With BSE on r2SCAN, we obtain for LiBH<sub>4</sub> [F-43m] a linear dichroism in Li K-edge XAS of 0.000 Mb and a BSE depth of the lowest-energy Li K-edge XAS peak below the CBM of 2.6 eV. Calculations on LiNH<sub>3</sub>I [Cmc2<sub>1</sub>] with BSE on r2SCAN yield a linear dichroism in Li K-edge XAS of 6.74 Mb and a BSE depth of the lowest-energy Li K-edge XAS peak below the CBM of 1.0 eV. Calculations on LiH<sub>3</sub>S<sub>2</sub> [C2/m] with BSE on r2SCAN yield a linear dichroism in Li K-edge XAS of 7 Mb and a BSE depth of the lowest-energy Li K-edge XAS peak below the CBM of 1.2 eV.